Computed values

Within r2SCAN+rVV10, a CuInP2S6-type monolayer of CuGaP2Se6 at the transition state of uniform reversal with its dipole like the polar form's (the polar form is taken with its dipole pointing up, in an applied vertical field D/ε0, positive upward, atoms held fixed) (remark: not checked against measurements) is found to have an energy relative to its polar form at 2 V/nm of 103.56 meV per 10-atom cell.